LaAlWO₆ (P312)
functional: HSE06 hybrid DFT
calculated bandgap energy: 4.66 eV

Mg3NbN3F (Pm-3m)
functional: r2SCAN meta-GGA
calculated bandgap energy: 0.00 eV